Computed values

At the r2SCAN on HSE06 geometries level, the complex formed by manganese on the gallium site and zinc on the gallium site in α-gallium nitride (charge +1, spin 1, about Cs symmetry, nucleus: Zn with 4 N at 1.99 to 2.18 Å, part of the defect, 3.24 Å from the atom with the most spin) shows a quadrupole coupling eQVzz/h of ⁶⁷Zn of 30.6 MHz and a net spin on the atom (in its Voronoi cell) of 0.005 electrons.
According to DD-PBE0 on HSE06 geometries, the complex formed by gallium on the aluminum site and zinc on the aluminum site in wurtzite aluminum nitride (charge 0, spin 1/2, about Cs symmetry, nucleus: Zn with 4 N at 1.96 to 2.21 Å, part of the defect, 2.21 Å from the atom with the most spin) has a quadrupole coupling eQVzz/h of ⁶⁷Zn of 54.2 MHz and a net spin on the atom (in its Voronoi cell) of 0.049 electrons.
According to DD-PBE0 on HSE06 geometries, the complex formed by zinc on the aluminum site and zinc on the aluminum site in alpha-alumina in R-3c, rhombohedral (charge -1, spin 1/2, about C1 symmetry, nucleus: Zn with 6 O at 1.93 to 2.16 Å, part of the defect, 1.96 Å from the atom with the most spin) (remark: HSE06, which gave the structure, may spread the hole too far) has a quadrupole coupling eQVzz/h of ⁶⁷Zn of 16.0 MHz and a net spin on the atom (in its Voronoi cell) of 0.034 electrons.
At the r2SCAN on HSE06 geometries level, rhodium on the zinc site in wurtzite zinc oxide in P63mc, hexagonal (charge 0, spin 3/2, about C3v symmetry, nucleus: Zn with 4 O at 1.96 to 1.98 Å, 3.24 Å from the atom with the most spin, mean of 3 alike) shows a quadrupole coupling eQVzz/h of ⁶⁷Zn of 3.16 MHz and a net spin on the atom (in its Voronoi cell) of 0.003 electrons.